[DFT-PBE] Li2NbBiO6 (11-20) [R-3], 5.2 Å film (remark: doubtful: it includes the strain energy of another functional's geometry): surface formation energy = 0.74 J m-2
[PET-OMat-S (machine-learned potential)] SnGeSiC [Pmn21]: volume = 17.6 Å³ per atom